Simulation summary

At the r²SCAN level, the (010) surface of Fe3Si4 [C2/m] (3.6 Å film) shows a net spin moment of 1.11 μB per atom. At the HISS level, the (110) surface of Co<sub>5</sub>Rh<sub>4</sub> [No. 139] (film 10.8 angstroms in thickness) shows a net spin moment of 1.70 μB per atom. According to vdW-DF2, the (11-20) surface of PdMnS<sub>2</sub> [No. 166] (film 7.8 angstroms in thickness) has a net spin moment of 0.76 μB per atom. According to r²SCAN, the (11-20) surface of Ni<sub>3</sub>Ba [No. 166] (film 6.1 angstroms in thickness) has a net spin moment of 0.44 μB per atom. According to r²SCAN, the (100) surface of Sr2MnO3F [P4/nmm] (5.7 Å film) (remark: not the ground state) has a net spin moment of 0.57 μB per atom. At the HSE06 level, the (100) surface of NiCoRu [No. 12] (film 10.5 angstroms in thickness) shows a net spin moment of 1.55 μB per atom. According to r²SCAN, the (0001) surface of Bi<sub>3</sub>Mn<sub>2</sub> [No. 167] (film 8.7 angstroms in thickness) has a net spin moment of 1.50 μB per atom. According to PBEsol, Cr<sub>2</sub>Ti<sub>2</sub>CN<sub>3</sub> [No. 166] has a net spin moment of 0.38 μB per atom. According to MVS, the (11-20) surface of TiPt2Al4 [R-3m] (10.7 Å film) has a net spin moment of 0.03 μB per atom. According to HSE12s, the (110) surface of FePd2Zn [P4/mmm] (3.9 Å film) has a net spin moment of 0.97 μB per atom. According to PBEsol, the (110) surface of GaRhFeZr [No. 216] (film 4.3 angstroms in thickness) has a net spin moment of 0.27 μB per atom. According to PBEsol, NiPt<sub>3</sub> [No. 47] has a net spin moment of 0.28 μB per atom. At the HSE12s level, the (101) surface of Al<sub>5</sub>CuCo<sub>4</sub> [No. 123] (film 11.1 angstroms in thickness) shows a net spin moment of 0.59 μB per atom. According to HSE06, GaCuMn [No. 187] has a net spin moment of 1.28 μB per atom. According to PBEsol, MnCrFe<sub>2</sub> [No. 71] has a net spin moment of 1.20 μB per atom. At the PBEsol level, the (010) surface of Cr<sub>2</sub>Ag<sub>2</sub>SiS<sub>6</sub> [No. 12] (film 5.1 angstroms in thickness) (remark: not the ground state) shows a net spin moment of 0.55 μB per atom. According to PBEsol, the (001) surface of Gd2SCl4 [C2/c] (3.4 Å film) has a net spin moment of 2.00 μB per atom. At the r²SCAN level, a film with its surfaces parallel to the (10-10) planes of Cu<sub>2</sub>Pd<sub>3</sub>Mg (approx. thickness: 7 Å, orientation: {211} (parent cubic basis), substitution: Ni for outermost Cu) (remark: doubtful: the cell isn't fully relaxed) shows a net spin moment of 0.23 μB per atom. According to r²SCAN, the (100) surface of Cr<sub>2</sub>La<sub>2</sub>CSi<sub>2</sub> [No. 139] (film 4.0 angstroms in thickness) has a net spin moment of 0.86 μB per atom. According to HSE06, NiAg<sub>2</sub>Sr<sub>2</sub>O<sub>2</sub>Se<sub>2</sub> [No. 139] has a net spin moment of 0.22 μB per atom. At the r²SCAN level, a film with its surfaces parallel to the (111) planes of MnCs<sub>2</sub>Br<sub>6</sub> (~12 Å thick, indexed on the ordered crystal's axes, outermost Cs replaced by Rb) shows a net spin moment of 0.33 μB per atom. According to r2SCAN+rVV10, the (11-20) surface of AlAgCo<sub>2</sub> [No. 187] (film 5.3 angstroms in thickness) has a net spin moment of 0.78 μB per atom. At the MS0 level, GaPdPr [No. 62] shows a net spin moment of 0.79 μB per atom. According to PBEsol, the (110) surface of Pt3Ni5 [P4/mmm] (3.8 Å film) has a net spin moment of 0.63 μB per atom. According to HSE06+D3(BJ), an ultrathin sheet of VHfSe<sub>4</sub> [No. 11] (1-layer-thick film) (remark: doubtful: the cells may be in different spin or electronic states, so their differences needn't come from the stated change) has a net spin moment of 0.19 μB per atom. According to PBEsol, Ni<sub>2</sub>PtCo [No. 139] has a net spin moment of 0.87 μB per atom. According to OFR2, Ba3RuFe2O9 [P-3m1] has a net spin moment of 0.69 μB per atom. According to PBEsol, the (100) surface of gadolinium aluminate perovskite [No. 62] (film 10.6 angstroms in thickness) has a net spin moment of 1.40 μB per atom. According to HSE06, Cr<sub>2</sub>GaC (chromium gallium carbide) [No. 166] has a net spin moment of 1.15 μB per atom. At the HSE06 level, the (11-20) surface of NiFe<sub>2</sub>Mn [No. 187] (film 4.9 angstroms in thickness) shows a net spin moment of 2.70 μB per atom. At the r2SCAN+rVV10 level, the (11-20) surface of RhCoLa<sub>2</sub>O<sub>6</sub> [No. 148] (film 11.2 angstroms in thickness) shows a net spin moment of 0.40 μB per atom. At the LDA level, the (100) surface of CoAg<sub>2</sub>Ba<sub>2</sub>O<sub>2</sub>Se<sub>2</sub> [No. 139] (film 6.0 angstroms in thickness) shows a net spin moment of 0.24 μB per atom.